DFT results

According to r²SCAN, La2PbHfO6 (R3) (on the lattice of La2PbTiO6) has a threshold energy for strong absorption (10 per micrometer) of 3.673 eV, a reflectivity at 589 nm of 15.32 %, a n at 589 nm of 2.286, an imaginary part of the refractive index at 589 nm of 0.000, a n at 193 nm of 2.598 and an imaginary part of the refractive index at 193 nm of 1.375. At the HLE16 level, rhombohedral RbBrI₆ (R3̄m) shows a threshold energy for strong absorption (10 per micrometer) of 1.615 eV, a reflectivity at 589 nm of 32.65 %, a n at 193 nm of 1.463 and an imaginary part of the refractive index at 193 nm of 0.000. At the r²SCAN level, cubic GeSnO₃ (Pm3̄m) shows a threshold energy for strong absorption (10 per micrometer) of 3.262 eV, a reflectivity at 589 nm of 22.67 %, an imaginary part of the refractive index at 589 nm of 0.000, a n at 193 nm of 0.885 and an imaginary part of the refractive index at 193 nm of 1.503. At the r²SCAN level, Th4N2Sb2SO (C222) (on the lattice of Th4N2Bi2SO) shows a threshold energy for strong absorption (10 per micrometer) of 1.238 eV, a reflectivity at 589 nm of 38.35 %, a n at 589 nm of 3.918, an imaginary part of the refractive index at 589 nm of 1.111, a n at 193 nm of 1.599 and an imaginary part of the refractive index at 193 nm of 1.747. At the HSE level, cubic La₃Cu₃Sb₄ (I4̄3d) (at 2 GPa) shows a threshold energy for strong absorption (10 per micrometer) of 1.360 eV, a reflectivity at 589 nm of 54.94 %, a n at 589 nm of 4.645, an imaginary part of the refractive index at 589 nm of 3.060, a n at 193 nm of 1.257 and an imaginary part of the refractive index at 193 nm of 2.509. At the HSEsol level, cubic CaTiO₃ (Pm3̄m) shows a threshold energy for strong absorption (10 per micrometer) of 4.126 eV, a reflectivity at 589 nm of 14.43 %, a n at 589 nm of 2.225, an imaginary part of the refractive index at 589 nm of 0.000, a n at 193 nm of 2.105 and an imaginary part of the refractive index at 193 nm of 1.500. Experiment gives CaTiO3 (perovskite, Pnma) a refractive index of 2.34 (at 589 nm). According to HSE06+D3(BJ), orthorhombic CuS₂TaO₇ (Cmcm) has a threshold energy for strong absorption (10 per micrometer) of 5.356 eV, a reflectivity at 589 nm of 11.67 %, a n at 589 nm of 2.038, an imaginary part of the refractive index at 589 nm of 0.000, a n at 193 nm of 2.732 and an imaginary part of the refractive index at 193 nm of 0.454. According to HSE, monoclinic Na₃CrH₆ (C2/m) ((001)-plane biaxial strain: -1%) has a threshold energy for strong absorption (10 per micrometer) of 5.340 eV, a reflectivity at 589 nm of 7.977 %, a n at 589 nm of 1.787, an imaginary part of the refractive index at 589 nm of 0.000, a n at 193 nm of 2.036 and an imaginary part of the refractive index at 193 nm of 1.246. According to HSE, Cu2AlBS4 (Aem2) has a threshold energy for strong absorption (10 per micrometer) of 3.603 eV, a reflectivity at 589 nm of 19.69 %, a n at 589 nm of 2.595, an imaginary part of the refractive index at 589 nm of 0.001, a n at 193 nm of 2.546 and an imaginary part of the refractive index at 193 nm of 1.148. According to TPSS, HfPtS3Te (P3m1) (+3% uniaxial strain along [0001]) has a threshold energy for strong absorption (10 per micrometer) of 1.335 eV, a reflectivity at 589 nm of 36.62 %, a n at 589 nm of 3.507, an imaginary part of the refractive index at 589 nm of 1.348, a n at 193 nm of 1.920 and an imaginary part of the refractive index at 193 nm of 2.047. At the GGA-PBEsol level, orthorhombic Cu₂CdGeS₄ (Pmn2₁) (at 12 GPa) shows a threshold energy for strong absorption (10 per micrometer) of 2.322 eV, a reflectivity at 589 nm of 30.14 %, a n at 589 nm of 3.398, an imaginary part of the refractive index at 589 nm of 0.337, a n at 193 nm of 2.325 and an imaginary part of the refractive index at 193 nm of 2.006. According to GGA-PBEsol, tetragonal CuGa₄AlTe₈ (P4̄2m) ([001] axis strained by +3%, remaining dimensions unchanged) has a threshold energy for strong absorption (10 per micrometer) of 1.514 eV, a reflectivity at 589 nm of 37.86 %, a n at 589 nm of 3.877, an imaginary part of the refractive index at 589 nm of 1.083, a n at 193 nm of 1.229 and an imaginary part of the refractive index at 193 nm of 2.251. At the HSE level, monoclinic ZrGeO₄ (C2/m) shows a threshold energy for strong absorption (10 per micrometer) of 6.291 eV, a reflectivity at 589 nm of 9.499 %, a n at 589 nm of 1.891, an imaginary part of the refractive index at 589 nm of 0.000, a n at 193 nm of 2.511 and an imaginary part of the refractive index at 193 nm of 0.223. At the DFT-LDA level, rhombohedral CaSnC₂O₆ (R3̄) shows a threshold energy for strong absorption (10 per micrometer) of 3.451 eV, a reflectivity at 589 nm of 13.06 %, a n at 589 nm of 2.132, an imaginary part of the refractive index at 589 nm of 0.000, a n at 193 nm of 2.305 and an imaginary part of the refractive index at 193 nm of 1.027. At the r²SCAN level, Cd5S4Se (I4/m) (+2% uniaxial strain along [001]) shows a threshold energy for strong absorption (10 per micrometer) of 2.734 eV, a reflectivity at 589 nm of 28.42 %, a n at 589 nm of 3.282, an imaginary part of the refractive index at 589 nm of 0.065, a n at 193 nm of 1.554 and an imaginary part of the refractive index at 193 nm of 1.850. At the r²SCAN level, monoclinic ordered Al₀.₇₅Ga₀.₂₅O (C2) ((001)-plane biaxial strain: +2%) shows a threshold energy for strong absorption (10 per micrometer) of 3.059 eV, a reflectivity at 589 nm of 13.60 %, a n at 589 nm of 2.169, an imaginary part of the refractive index at 589 nm of 0.000, a n at 193 nm of 1.914 and an imaginary part of the refractive index at 193 nm of 0.726.